DFT results

[HSE06 hybrid DFT] an O vacancy with added F near the interface of orthorhombic Hf0.5Zr0.5O2(100) on amorphous SiO2, 1.9 Å into the amorphous SiO2 from interface 1 (remark: one site in one model; this method missed its lab check): (+1/-1) charge transition level above the VBM of orthorhombic Hf₀.₅Zr₀.₅O₂ = 3.33 eV
[HISS] interstitial-type H defect near the interface of an orthorhombic Hf₀.₅Zr₀.₅O₂(100) layer on non-crystalline Al₂O₃, 1.4 Å into the orthorhombic Hf0.5Zr0.5O2 from interface 1, bonded to 1 O + 1 Zr at charge +1, bonded to 2 Hf + 1 Zr at charge -2 (remark: one site in one model; a metastable level in HSE06; the H stays a proton, with its electrons on the stack's own atoms; the same calculation in HSE06 missed its lab check): (+1/0) charge transition level above the VBM of orthorhombic Hf₀.₅Zr₀.₅O₂ = 6.15 eV, (0/-1) charge transition level above the VBM of orthorhombic Hf₀.₅Zr₀.₅O₂ = 3.22 eV